Computed values

We ran SevenNet-l3i5 (machine-learned potential) on gamma′-Co$_4$N ([111] axis strained uniaxially by +2.4%) and found that its energy difference ΔE with respect to the unstrained lattice is 2.285 meV per atom and its uniaxial tensile stress (negative in compression) is 2.949 GPa.
When layered lithium cobalt oxide ([0001] axis strained by +1.5%, remaining dimensions unchanged) is calculated with vdW-DF-cx, the energy difference ΔE with respect to the unstrained lattice is 1.267 meV per atom and the uniaxial tensile stress (negative in compression) is 3.243 GPa.
We ran WC on GaZnPS [R3m] ((0001) biaxial strain, ε = -1.5%) and found that its energy difference ΔE with respect to the unstrained lattice is 4.933 meV per atom and its direction-averaged in-plane stress σ$_{ip}$ (positive for tension) is -2.738 GPa.
When NbVO5 [Pmn21] (-3% uniaxial strain along [010]) is calculated with r²SCAN (remark: doubtful), the energy difference ΔE with respect to the unstrained lattice is 6.127 meV per atom.
We ran GGA-PBEsol on AlInScN$_3$ [P3m1] ((0001) biaxial strain, ε$_∥$ = +1%, ε$_⊥$ = 0) and found that its energy difference ΔE with respect to the unstrained lattice is 3.316 meV per atom and its direction-averaged in-plane stress σ$_{ip}$ (positive for tension) is 5.148 GPa.
We ran PET-OMAD-S (machine-learned potential) on Bi$_2$InAg [Immm] ((001) biaxial strain, ε = -1%) and found that its energy difference ΔE with respect to the unstrained lattice is 0.937 meV per atom and its direction-averaged in-plane stress σ$_{ip}$ (positive for tension) is -0.550 GPa.
We ran SevenNet-l3i5+D3(BJ) (machine-learned potential) on Al$_2$Ga$_2$P$_3$As [Amm2] (shear strain of +3.6% between the [001] and [010] directions) and found that its energy difference ΔE with respect to the unstrained lattice is 4.420 meV per atom and its shear stress is 1.899 GPa.
We ran MEAM (force field) on Ni$_7$Co$_2$Mn$_3$ [P2/m] ((001) biaxial strain, ε = +0.8%) and found that its energy difference ΔE with respect to the unstrained lattice is 1.361 meV per atom and its direction-averaged in-plane stress σ$_{ip}$ (positive for tension) is 2.401 GPa.
When GaInY$_6$N$_8$ [C2/m] ([010] axis strained uniaxially by -0.8%) is calculated with MACE-MPA-0 (machine-learned potential), the energy difference ΔE with respect to the unstrained lattice is 0.533 meV per atom and the uniaxial tensile stress (negative in compression) is -1.547 GPa.
When Ca3PCl3 [Pm-3m] (+2.4% shear strain between [110] and [001]) is calculated with GGA-PBEsol, the energy difference ΔE with respect to the unstrained lattice is 0.964 meV per atom and the shear stress is 0.508 GPa.
When VGaO$_4$ [Pmc2$_1$] ((001) biaxial strain, ε = -1%) is calculated with GGA-PBE, the energy difference ΔE with respect to the unstrained lattice is 1.651 meV per atom and the direction-averaged in-plane stress σ$_{ip}$ (positive for tension) is -2.097 GPa.
We ran rev-vdW-DF2 on a sheet of PbO (uniaxially strained by +0.5% along a shortest lattice vector) and found that its energy difference ΔE with respect to the unstrained lattice is 0.139 meV per atom and its uniaxial membrane stress (negative in compression) is 0.257 N/m.
We ran PET-OMat-S (machine-learned potential) on a sheet of Sc2PCl2I (-3% biaxial strain in its plane) and found that its energy difference ΔE with respect to the unstrained lattice is 10.53 meV per atom and its mean normal membrane stress (tension positive) is -2.604 N/m.
When sphalerite ZnTe ([001] axis strained uniaxially by +0.8%) is calculated with GGA-PBE, the energy difference ΔE with respect to the unstrained lattice is 0.211 meV per atom and the uniaxial tensile stress (negative in compression) is 0.333 GPa.
We ran GGA-PBE on Ti$_2$ZrHfO$_8$ [Pm] (+2% [001] uniaxial strain, lateral dimensions fixed) and found that its energy difference ΔE with respect to the unstrained lattice is 2.781 meV per atom and its uniaxial tensile stress (negative in compression) is 2.604 GPa.
When ordered Hg$_{0.5}$Zn$_{0.5}$S [P3m1] ((11-20) biaxial strain, ε = +2%) is calculated with r²SCAN, the energy difference ΔE with respect to the unstrained lattice is 6.153 meV per atom and the direction-averaged in-plane stress σ$_{ip}$ (positive for tension) is 2.192 GPa.
We ran GGA-PBE on rhombohedral Sb [R-3m] (-1.2% uniaxial strain along [0001]) and found that its energy difference ΔE with respect to the unstrained lattice is 0.626 meV per atom and its uniaxial tensile stress (negative in compression) is -0.391 GPa.
We ran GGA-PBEsol on Pd2InAl3 [Fmm2] (+2% biaxial strain in the (100) plane, other dimensions held) (remark: doubtful) and found that its energy difference ΔE with respect to the unstrained lattice is 9.428 meV per atom.
We ran PET-OMat-S (machine-learned potential) on Nb$_2$TaHfN$_4$ [Pmm2] ((001) biaxial strain, ε = -0.5%) and found that its energy difference ΔE with respect to the unstrained lattice is 1.071 meV per atom and its direction-averaged in-plane stress σ$_{ip}$ (positive for tension) is -3.137 GPa.
We ran GFN1-xTB (tight binding) on V$_2$CN [P4/mmm] ((110) biaxial strain, ε = -1.6%) and found that its energy difference ΔE with respect to the unstrained lattice is 5.070 meV per atom and its direction-averaged in-plane stress σ$_{ip}$ (positive for tension) is -7.016 GPa.
We ran PET-MAD-S 1.6+D3(BJ) (machine-learned potential) on Al$_3$AsSb$_2$ [P3m1] ((11-20) biaxial strain, ε = +1.5%) and found that its energy difference ΔE with respect to the unstrained lattice is 4.143 meV per atom and its direction-averaged in-plane stress σ$_{ip}$ (positive for tension) is 1.669 GPa.
We ran PET-OMAD-S (machine-learned potential) on ordered Hf$_{0.25}$Zr$_{0.75}$O$_2$ [P-4m2] ((001) biaxial strain, ε = -1.5%) and found that its energy difference ΔE with respect to the unstrained lattice is 8.706 meV per atom and its direction-averaged in-plane stress σ$_{ip}$ (positive for tension) is -8.629 GPa.
We ran GFN1-xTB (tight binding) on In$_6$SbAs$_2$P$_3$ [P31m] ((0001) biaxial strain, ε = +1%) and found that its energy difference ΔE with respect to the unstrained lattice is 1.764 meV per atom and its direction-averaged in-plane stress σ$_{ip}$ (positive for tension) is 0.980 GPa.
We ran MACE-MPA-0 (machine-learned potential) on NiRuGeSi [Pmn2$_1$] ([100] axis strained uniaxially by -2%) and found that its energy difference ΔE with respect to the unstrained lattice is 1.966 meV per atom and its uniaxial tensile stress (negative in compression) is -2.356 GPa.